## V₂WO₈ in No. 164
a fit to the RPA's screening (on r2SCAN's bands) results
screening parameter: 1.27 Å⁻¹

## Sr₆YPd₁₇ in No. 160
DFT (r2SCAN) results
modulus of rigidity: 33 GPa
modulus of elasticity in tension: 89 GPa